Calculated properties

## ordered Ga$_{0.5}$Al$_{0.5}$Bi(110) surface (space group I$\bar{4}$2d, No. 122), 9.0 Å film
HSE12 results
theoretical bandgap energy: 1.06 eV

## SrNi$_{2}$Ge$_{2}$ (space group I4/mmm, No. 139)
HSE06 results
theoretical bandgap energy: 0.00 eV
experiment: band gap = 0 eV (ThCr2Si2 type, a metal, no gap)

## MgTi5 (space group P-6m2), (11-20) surface, 5.8 Å film
EAM (force field) results
surface energy γ: 1.32 J/m^2

## Ta$_{2}$W$_{2}$Mo (space group R$\bar{3}$m, No. 166)
OFR2 results
remark: doubtful: it includes the strain energy of another functional's geometry
enthalpy of formation: -0.08 eV atom⁻¹

## CuAg$_{3}$Si$_{2}$S$_{2}$Se$_{4}$ (space group P1, No. 1)
PBEsol results
average volume per atom: 21.6 Å3/atom

## LaIrAl (space group Pnma), (010) surface, 8.5 Å film
optPBE-vdW results
mean density of states in a window of roughly ±0.2 eV centred on E$_{F}$: 0.637 states/eV per atom

## LaIr$_{2}$Ga$_{2}$ (space group I4/mmm, No. 139), tin dopant on a gallium site, 1 in 10
PBEsol results
substitution energy E$_{sub}$: 0.54 eV

## FePt$_{12}$In$_{3}$ (space group P4/mmm, No. 123), neutral indium on the platinum site (site 5 of 5), 32-atom cell
PBEsol results
mean density of states in a window of roughly ±0.4 eV centred on E$_{F}$: 0.582 states/eV per atom
DOS spin polarization near E$_{F}$: -2.97 %
cell spin magnetic moment: 9.335 μ_B
maximum atom-resolved spin moment: 3.365 μ_B

## Ni$_{2}$AgCuAl$_{6}$ (space group P3m1, No. 156), neutral aluminum vacancy (next to 1 Ag, 6 Al and 4 Ni), 40-atom cell, from the pure elements
PET-OMat-S (machine-learned potential) results
defect formation enthalpy ΔH$_{f}$: 2.04 eV

## Hf3MnIr2 (space group P4/mmm), neutral Ir-on-Mn antisite, 24-atom cell, from the pure elements
HSE06 results
remark: doubtful: it includes the strain energy of another functional's geometry
defect formation enthalpy ΔH$_{f}$: -2.24 eV

## CrFe3Ir4 (space group I4/mmm), (100) surface, 3.7 Å film
LDA results
remark: doubtful
mean density of states in a window of roughly ±0.2 eV centred on E$_{F}$: 1.284 states/eV per atom
DOS spin polarization near E$_{F}$: -7.13 %
maximum atom-resolved spin moment: 2.631 μ_B

## Hf$_{2}$TiSe$_{6}$ (space group P$\bar{3}$1m, No. 162)
HSE06+D3 results
average volume per atom: 24.4 Å3/atom

## ordered Rb$_{0.2}$K$_{0.8}$F(010) surface (space group C2/m, No. 12), 7.6 Å film
SevenNet-l3i5 (machine-learned potential) results
surface energy γ: 0.40 J/m^2

## Cs$_{3}$AgF$_{4}$(100) surface (space group Immm, No. 71), 10.1 Å film
PBEsol results
ionisation energy: 3.02 eV

## LaNi2Al5 (space group Immm), Zn substituting for Ni, 1 in 8
r²SCAN+rVV10 results
mean density of states in a window of roughly ±0.4 eV centred on E$_{F}$: 0.314 states/eV per atom

## Sc3ZrO (space group Cm)
LDA results
mean density of states in a window of roughly ±0.4 eV centred on E$_{F}$: 1.115 states/eV per atom

## Cr2B (space group I4/mcm), Mn substituting for Cr, 1 in 16
HSE06 results
mean density of states in a window of roughly ±0.4 eV centred on E$_{F}$: 0.450 states/eV per atom

## In$_{8}$GaSn$_{6}$ (space group R$\bar{3}$, No. 148)
PET-OMAD-S (machine-learned potential) results
enthalpy of formation: 0.03 eV atom⁻¹

## NiZnAl$_{4}$ (space group Fddd, No. 70), silicon dopant on an aluminum site, 1 in 16
r2SCAN results
length of lattice vector a: 8.178 Å
unit-cell edge length b: 8.176 Å
c-axis lattice parameter: 11.38 Å
average of the 10 shortest interatomic distances from the doping site: 2.710 Å
per-atom volume change ΔV/V$_{0}$: -0.950 %

## BiInO3 (space group R3c)
HSE06 results
theoretical largest gap near E$_{F}$: 4.379 eV
theoretical electronic gap between occupied and empty levels: 4.379 eV

## CoNi4 (space group C2/m), (100) surface, 3.5 Å film
PBEsol results
net magnetic moment μ: 0.91 μ_B/atom

## Pd$_{9}$AgSn$_{2}$ (space group P4/mmm, No. 123), cobalt dopant on a palladium site (site 2 of 4), 1 in 18
PBEsol+DMFT results
largest long-lived d-shell local moment in the paramagnetic state: 1.889 μ_B
maximum instantaneous local moment of a d shell: 1.977 μ_B

## Ca$_{3}$Zn (space group Pnma, No. 62)
r²SCAN+rVV10 results
mean density of states in a window of roughly ±0.4 eV centred on E$_{F}$: 0.972 states/eV per atom

## CaPtGe (space group P$\bar{6}$2m, No. 189)
rev-vdW-DF2 results
remark: doubtful: it includes the strain energy of another functional's geometry
enthalpy of formation: -0.82 eV atom⁻¹

## SrPt$_{2}$Ge(11$\bar{2}$0) surface (space group P6$_{3}$/mmc, No. 194), 10.8 Å film
r2SCAN results
remark: doubtful
mean density of states in a window of roughly ±0.2 eV centred on E$_{F}$: 0.381 states/eV per atom

## ordered LiSrAs$_{0.75}$P$_{0.25}$ (space group Pm, No. 6)
PBEsol results
ρ$_{calc}$: 3.954 g/cc
average nearest-neighbor distance ⟨d$_{NN}$⟩: 2.797 Å
length of lattice vector a: 7.509 Å
unit-cell edge length b: 4.456 Å
c-axis lattice parameter: 7.958 Å
lattice parameter β (conventional cell): 90.14 °

## Pd$_{5}$Al$_{6}$ (space group C2/m, No. 12)
r2SCAN results
mean density of states in a window of roughly ±0.4 eV centred on E$_{F}$: 0.294 states/eV per atom

## Sr2CN2F2 (space group P-3m1), (11-20) surface, 10.0 Å film
PBEsol results
electron affinity: 1.18 eV

## TiCoPdGa (space group F$\bar{4}$3m, No. 216), mercury dopant on a gallium site, 1 in 8
rVV10 results
mean density of states in a window of roughly ±0.4 eV centred on E$_{F}$: 0.827 states/eV per atom
DOS spin polarization near E$_{F}$: -6.93 %
maximum atom-resolved spin moment: 0.751 μ_B

## Na$_{3}$Tl$_{2}$Br$_{5}$(100) surface (space group C2/m, No. 12), 18.9 Å film
PET-MAD-S 1.6 (machine-learned potential) results
surface energy γ: 0.23 J/m^2

## Pt$_{2}$Al (space group Pnma, No. 62), palladium dopant on a platinum site (site 2 of 2), 6.25% Pd
r²SCAN+SOC results
mean density of states in a window of roughly ±0.4 eV centred on E$_{F}$: 0.349 states/eV per atom

## AuCu3Sn2Bi2 (space group P3m1)
rev-vdW-DF2 results
mean density of states in a window of roughly ±0.4 eV centred on E$_{F}$: 0.402 states/eV per atom